With ωB97M-V/SMD//B3LYP-D4, we obtain for the aqueous cleavage of the In-O bond of In(OH)2(H2O)-OZn(OH)(H2O)2 (a cluster model of an oxide of In, Ga, Zn or Sn, such as IGZO or ITO) by HF with H3O⁺ (3 further explicit waters, etchant at 1 mol/L, its parts already together, a path on which the metal first binds the new group) (remark: this method missed its lab check; the metal has fewer neighbors than in many solids, so may react far more easily than its film; the metal may hold too few waters; ωB97M-V's barriers on metals are below measured ones; forms with a further bridge, which can be much lower, were left out) an electronic part (gas phase) of the Gibbs activation barrier at 25 °C of 72.5 kJ mol⁻¹, a contribution of implicit solvation to the free energy of activation at 25 °C of -24.8 kJ mol⁻¹, a ZPE part of the Gibbs barrier (25 °C) of -5.3 kJ mol⁻¹, a thermal enthalpy correction to ΔG‡ (excluding ZPE) at 25 °C of -4.8 kJ mol⁻¹ and an entropy correction (-TΔS) to the Gibbs activation energy at 25 °C of 10.6 kJ mol⁻¹. Calculations on acetic acid-induced Si–O scission in SiF3-OSiH3 (a cluster mimicking SiO2) in aqueous medium (3 further explicit waters, etchant at 1 mol/L, associative path) with ωB97M-V/SMD//B3LYP-D4 (remark: this method missed its lab check) yield an electronic part (gas phase) of the Gibbs activation barrier at 25 °C of 37.6 kJ mol⁻¹, a contribution of implicit solvation to the free energy of activation at 25 °C of -49.3 kJ mol⁻¹, a ZPE part of the Gibbs barrier (25 °C) of 5.2 kJ mol⁻¹, a thermal enthalpy correction to ΔG‡ (excluding ZPE) at 25 °C of -1.5 kJ mol⁻¹ and an entropy correction (-TΔS) to the Gibbs activation energy at 25 °C of 58.0 kJ mol⁻¹. Calculations on the aqueous oxidation of the Si-Si bond of SiF3-SiF3 (a cluster model of silicon) by H2O2 (3 further explicit waters, etchant at 1 mol/L, multistep oxidation) with ωB97M-V/SMD//B3LYP-D4 (remark: this method missed its lab check) yield an electronic part (gas phase) of the Gibbs activation barrier at 25 °C of -3.8 kJ mol⁻¹, a contribution of implicit solvation to the free energy of activation at 25 °C of 23.5 kJ mol⁻¹, a ZPE part of the Gibbs barrier (25 °C) of -1.0 kJ mol⁻¹, a thermal enthalpy correction to ΔG‡ (excluding ZPE) at 25 °C of -2.3 kJ mol⁻¹ and an entropy correction (-TΔS) to the Gibbs activation energy at 25 °C of 10.1 kJ mol⁻¹. With ωB97M-V/SMD//B3LYP-D4, we obtain for the aqueous cleavage of the Si-H bond of Si(SiH3)3-H (a cluster model of silicon) by F⁻ (no further explicit waters, etchant at 1 mol/L, associative path) (remark: this method missed its lab check; rough, as its top isn't a saddle; with so few waters the barrier may be far off) an electronic part (gas phase) of the Gibbs activation barrier at 25 °C of 223.7 kJ mol⁻¹, a contribution of implicit solvation to the free energy of activation at 25 °C of -119.3 kJ mol⁻¹, a ZPE part of the Gibbs barrier (25 °C) of -8.1 kJ mol⁻¹, a thermal enthalpy correction to ΔG‡ (excluding ZPE) at 25 °C of 0.9 kJ mol⁻¹ and an entropy correction (-TΔS) to the Gibbs activation energy at 25 °C of -0.6 kJ mol⁻¹. Calculations on the NH3-aided aqueous reaction of water with the SiGe model cluster GeH3-SiH3 that breaks the Ge–Si bond (3 further explicit waters, etchant at 1 mol/L, direct path with no adduct) with ωB97M-V/SMD//B3LYP-D4 (remark: this method missed its lab check; rough, as its top isn't a saddle; ωB97M-V's barriers for Ge and SiGe are far above those from measured etch rates) yield an electronic part (gas phase) of the Gibbs activation barrier at 25 °C of 148.3 kJ mol⁻¹, a contribution of implicit solvation to the free energy of activation at 25 °C of -52.6 kJ mol⁻¹, a ZPE part of the Gibbs barrier (25 °C) of 5.4 kJ mol⁻¹, a thermal enthalpy correction to ΔG‡ (excluding ZPE) at 25 °C of 0.3 kJ mol⁻¹ and an entropy correction (-TΔS) to the Gibbs activation energy at 25 °C of 48.8 kJ mol⁻¹. With ωB97M-V/SMD//B3LYP-D4, we obtain for the aqueous oxidation of the Si-P bond of SiH2(OH)-PH2 (a cluster model of phosphorus-doped silicon) by peracetic acid with HF (3 further explicit waters, etchant at 1 mol/L, its parts already together, multistep oxidation) (remark: this method missed its lab check; a lower path may exist) an electronic part (gas phase) of the Gibbs activation barrier at 25 °C of 51.1 kJ mol⁻¹, a contribution of implicit solvation to the free energy of activation at 25 °C of -14.0 kJ mol⁻¹, a ZPE part of the Gibbs barrier (25 °C) of 2.7 kJ mol⁻¹, a thermal enthalpy correction to ΔG‡ (excluding ZPE) at 25 °C of -0.4 kJ mol⁻¹ and an entropy correction (-TΔS) to the Gibbs activation energy at 25 °C of 50.3 kJ mol⁻¹. With ωB97M-V/SMD//B3LYP-D4, we obtain for acid hydrolysis of the Si–N bond in the silicon nitride cluster model Si(NH2)2(OH)-NHSiH3 by H3O⁺ in aqueous solution (1 further explicit water, etchant at 1 mol/L, associative path) (remark: this method missed its lab check; probably overstates the barrier, as another protonated group would leave first; with so few waters the barrier may be far off; ωB97M-V's Si-N barriers are far below those from measured etch rates) an electronic part (gas phase) of the Gibbs activation barrier at 25 °C of 164.1 kJ mol⁻¹, a contribution of implicit solvation to the free energy of activation at 25 °C of -66.2 kJ mol⁻¹, a ZPE part of the Gibbs barrier (25 °C) of -7.4 kJ mol⁻¹, a thermal enthalpy correction to ΔG‡ (excluding ZPE) at 25 °C of -7.3 kJ mol⁻¹ and an entropy correction (-TΔS) to the Gibbs activation energy at 25 °C of 16.6 kJ mol⁻¹. With ωB97M-V/SMD//B3LYP-D4, we obtain for the aqueous cleavage of the In-N bond of In(OH)2(H2O)-NH2 (a cluster model of InN) by HBr (3 further explicit waters, etchant at 1 mol/L, its parts already together, a path on which the metal first binds the new group) (remark: this method missed its lab check; the metal has fewer neighbors than in many solids, so may react far more easily than its film; the metal may hold too few waters; ωB97M-V's barriers on metals are below measured ones) an electronic part (gas phase) of the Gibbs activation barrier at 25 °C of 36.7 kJ mol⁻¹, a contribution of implicit solvation to the free energy of activation at 25 °C of 11.7 kJ mol⁻¹, a ZPE part of the Gibbs barrier (25 °C) of -3.1 kJ mol⁻¹, a thermal enthalpy correction to ΔG‡ (excluding ZPE) at 25 °C of -0.4 kJ mol⁻¹ and an entropy correction (-TΔS) to the Gibbs activation energy at 25 °C of 1.9 kJ mol⁻¹. Calculations on the H3O⁺-assisted cleavage of the Si–N bond of Si(NH2)2(OH)-N(SiH3)2 (a Si3N4 model cluster) by H3PO4 in water (3 further explicit waters, etchant at 1 mol/L, its parts already together, associative path) with ωB97M-V/SMD//B3LYP-D4 (remark: this method missed its lab check; probably overstates the barrier, as another protonated group would leave first; ωB97M-V's Si-N barriers are far below those from measured etch rates) yield an electronic part (gas phase) of the Gibbs activation barrier at 25 °C of 12.3 kJ mol⁻¹, a contribution of implicit solvation to the free energy of activation at 25 °C of 32.2 kJ mol⁻¹, a ZPE part of the Gibbs barrier (25 °C) of -9.5 kJ mol⁻¹, a thermal enthalpy correction to ΔG‡ (excluding ZPE) at 25 °C of -2.5 kJ mol⁻¹ and an entropy correction (-TΔS) to the Gibbs activation energy at 25 °C of 6.3 kJ mol⁻¹. Calculations on Si-O hydrolysis of Si(OH)3-OTi(OH)3(aq) by H2O (Ti silicate cluster) (3 further explicit waters, in pure water, associative path) with ωB97M-V/SMD//B3LYP-D4 (remark: this method missed its lab check; the metal has fewer neighbors than in many solids, so may react far more easily than its film; the metal may hold too few waters; forms with a further bridge, which can be much lower, were left out) yield an electronic part (gas phase) of the Gibbs activation barrier at 25 °C of 64.7 kJ mol⁻¹, a contribution of implicit solvation to the free energy of activation at 25 °C of -17.0 kJ mol⁻¹, a ZPE part of the Gibbs barrier (25 °C) of 6.4 kJ mol⁻¹, a thermal enthalpy correction to ΔG‡ (excluding ZPE) at 25 °C of -4.7 kJ mol⁻¹ and an entropy correction (-TΔS) to the Gibbs activation energy at 25 °C of 12.5 kJ mol⁻¹. With ωB97M-V/SMD//B3LYP-D4, we obtain for the H2O2-induced oxidation in water of the Si–Ge linkage in a SiH2(GeH3)–GeH3 cluster representing SiGe (6 further explicit waters, etchant at 1 mol/L, multistep oxidation) (remark: this method missed its lab check; ωB97M-V's barriers for Ge and SiGe are far above those from measured etch rates) an electronic part (gas phase) of the Gibbs activation barrier at 25 °C of 72.7 kJ mol⁻¹, a contribution of implicit solvation to the free energy of activation at 25 °C of 3.6 kJ mol⁻¹, a ZPE part of the Gibbs barrier (25 °C) of -4.0 kJ mol⁻¹, a thermal enthalpy correction to ΔG‡ (excluding ZPE) at 25 °C of 0.1 kJ mol⁻¹ and an entropy correction (-TΔS) to the Gibbs activation energy at 25 °C of 52.4 kJ mol⁻¹. Calculations on the H3PO4-aided aqueous reaction of water with the SiGe model cluster GeH3-SiH3 that breaks the Ge–Si bond (3 further explicit waters, etchant at 1 mol/L, direct path with no adduct) with ωB97M-V/SMD//B3LYP-D4 (remark: this method missed its lab check; ωB97M-V's barriers for Ge and SiGe are far above those from measured etch rates) yield an electronic part (gas phase) of the Gibbs activation barrier at 25 °C of 164.1 kJ mol⁻¹, a contribution of implicit solvation to the free energy of activation at 25 °C of -7.7 kJ mol⁻¹, a ZPE part of the Gibbs barrier (25 °C) of -9.7 kJ mol⁻¹, a thermal enthalpy correction to ΔG‡ (excluding ZPE) at 25 °C of 1.6 kJ mol⁻¹ and an entropy correction (-TΔS) to the Gibbs activation energy at 25 °C of 45.8 kJ mol⁻¹.